{"formula": "EuPbSeTe", "sg": "R3m, no. 160", "case": "-0.75% equibiaxial strain in (0001)", "xc": "DFT (PBEsol)", "unit cell dimension a [Å]": 4.384, "lattice parameter c [Å]": 21.96, "density [g/cm³]": 7.709, "average distance from each atom to its closest neighbor [Å]": 3.069, "min. Te–1NN distance [Å]": 3.188, "maximum distance from Te to its first-shell neighbors [Å]": 3.213}
{"formula": "Ag6InSn", "sg": "P4/mmm, no. 123", "xc": "DFT-LDA", "theoretical electronic band gap [eV]": 0.00}
{"formula": "Mo3WSe8", "case": "2D sheet", "xc": "PET-OMat-S (machine-learned potential)", "formation energy per atom [eV per atom]": -0.54}
{"formula": "Mn2HgCd", "sg": "Fm-3m, no. 225", "case": "uniaxially strained by -2.4% along [111]", "xc": "PET-OMat-S (machine-learned potential)", "total energy per atom referenced to zero strain [meV atom⁻¹]": 4.872, "uniaxial tensile stress (negative in compression) [GPa]": -3.713}
{"formula": "SrAl2TiO6", "sg": "R32", "case": "at 5 GPa", "xc": "rSCAN", "theoretical direct gap E_g,dir [eV]": 2.215}
{"formula": "PbO", "case": "2D sheet", "xc": "DFT (r2SCAN)", "hole effective mass (harmonic mean over directions) [m_0]": 1.795}
{"formula": "SiSn", "sg": "F-43m", "case": "+1% uniaxial strain along [111]", "xc": "GFN1-xTB (tight binding)", "total energy per atom referenced to zero strain [meV atom⁻¹]": 0.651, "uniaxial tensile stress (negative in compression) [GPa]": 0.775}
{"formula": "Tl2Ti3MnO9", "sg": "C2/m, no. 12", "xc": "PBE+U", "unit cell dimension a [Å]": 19.16, "unit-cell edge length b [Å]": 3.810, "lattice parameter c [Å]": 12.15, "β (conventional cell) [degrees]": 104.4}